DFT results

isolated Sn adatom on Cl-passivated Si(111) with one Cl per top-layer Si atom by r²SCAN+rVV10 (remark: may depend on the cell and k-mesh) => nearest Cl neighbor distance in the transition-state geometry of the most favorable hop 2.65 Å, adatom height at the transition state of the easiest hop, relative to the clean surface's outermost atom 1.28 Å, abs(μ_spin) on the adatom (Hirshfeld, easiest-hop saddle) 0.73 Bohr magnetons